First-principles data

Calculations on a surface Zr atom (bonded to 6 O, and to B of the adsorbate; 1.5 Å below the adsorbate-free surface's top heavy atom) beside reacted B2H6 (rearranged) on (-111)-oriented monoclinic ZrO2 after surface hydroxylation (4.5 × 10¹⁴ OH/cm² in bridging sites) (surface concentration Γ = 0.75 nm⁻²) with r²SCAN ΔSCF on r²SCAN+rVV10 geometries (remark: its lab check passed, but had no case like this; other products may be lower; less sure for a transition metal in a compound) yield a ΔBE(Zr 3d5/2) vs. the substrate peak of 0.29 eV, an initial-state part of BE(Zr 3d5/2) − BE(substrate Zr 3d5/2) of 0.23 eV and a Zr 3d5/2 core-level shift from the substrate line (final-state part only) of 0.06 eV.